EAM (force field) gives monoclinic intermetallic Co$_2$AgCu$_2$ (C2/m, No. 12) a V/N of 12.9 Å³/atom.

PBEsol gives tetragonal strontium aluminum tantalum oxide Sr$_2$AlTaO$_6$ (P4/mmm, No. 123) (remark: doubtful) a direction-averaged hole mass m$_h$ (harmonic mean) of 1.242 m0.